Calculated properties

- Mg2SeTe (Pmn21), S on the Te site, sublattice concentration 1/8: r²SCAN calculated largest energy gap near the Fermi level 2.694 eV, calculated ε(lowest unoccupied) − ε(highest occupied) 2.694 eV
- NbTaSc2O8 (Cm): GGA-PBEsol heat of formation -3.2 eV/atom
- GaAlAs2 (Pmc21), neutral Al-on-Ga antisite, 32-atom cell, from the pure elements: PET-OMat-S (machine-learned potential) E_f -0.3 eV
- YGaAlN3 (Cm): SevenNet-0 (machine-learned potential) incompressibility 150 GPa